Simulation summary

Q: What does HSE12s give for In2Se (No. 164) (keeping the In2Te lattice)?
A: The calculated band gap is 0.00 eV.

Task: estimate the HSE result for AuAl6Si2 (P-62m).
Answer: calculated band gap 0.00 eV